First-principles data

Compound & Space group & Case & observed & Theory & Remark & Result \\
\hline
FePt3 & I4/mmm & neutral Va_Fe, 32-atom simulation cell, Fe-rich chemical potentials & - & DFT-r2SCAN & - & ΔEf 2.0 eV \\
YScAu2Ga2 & P-3m1 & - & - & SevenNet-0 (machine-learned potential) & without LO-TO splitting & top zone-centre optical mode 185 1/cm \\
SnSTe & Imma & (110)-oriented surface, t_film = 8.3 Å & - & DFT-r2SCAN & doubtful: this method may have relaxed the cell to another structure than the given one & theoretical energy band gap 0.8 eV \\
Mg3RhIn3 & P63/mmc & Ga substituting for In, 1 in 12 & - & DFT-r2SCAN & - & electronic density of states near the Fermi level (within about 0.4 eV) 0.354 states/eV per atom \\
LaTiAlGe2 & I-4m2 & - & - & HISS & - & electronic density of states near the Fermi level (within about 0.4 eV) 0.435 states/eV per atom \\
Cs3Li3As2 & R-3m & Pb_Li, 1 out of 12 & - & DD-r2SCANH & doubtful & theoretical largest energy gap near the Fermi level 1.341 eV \\
HfZrCoNi & Amm2 & (110)-oriented surface, t_film = 3.8 Å & - & DFT-r2SCAN & - & theoretical energy band gap 0.0 eV \\
MoBr4 & C2/m & - & - & TASK & - & theoretical energy band gap 0.0 eV \\
ZrTiZn4Al10 & P-1 & - & - & BEEF-vdW & doubtful: it includes the strain energy of another functional's geometry & formation energy from the elements -0.2 eV per atom \\
CdO & Pm-3n & (001) surface, 11.4 Å film & bulk CdO (Fm-3m): smallest direct gap = 2.35 eV (295 K) & DFT-HSE06 & - & theoretical smallest direct gap 1.054 eV \\
HgPo & P3121 & - & - & DFT-r2SCAN & - & theoretical largest energy gap near the Fermi level 0.480 eV; theoretical energy gap between occupied and unoccupied states 0.480 eV \\
K2TlPO4 & Imm2 & (100) surface, 8.5 Å film & - & DFT-HSE06 & - & E_vac − E_VBM 6.0 eV \\